Computed values

r²SCAN ΔSCF on r²SCAN+rVV10 geometries predicts that an S atom (bonded to 2 H, and to Hf of the surface; donating an H bond to O) of intact adsorbed H2S on F-terminated monoclinic HfO<sub>2</sub>(001) (7.6 bridging F/nm²) (adsorption density 0.95 nm⁻²) (remark: not checked against measurements; one of several forms of this termination; the surface is metastable, as it has a lower form) has a core-level S 2p3/2 binding-energy shift (relative to S bonded to 2 H in gaseous H2S) of -0.34 eV, an initial-state part of the S 2p3/2 shift (relative to S bonded to 2 H in gaseous H2S) of 1.42 eV and a final-state (screening) part of the S 2p3/2 shift (relative to S bonded to 2 H in gaseous H2S) of -1.76 eV.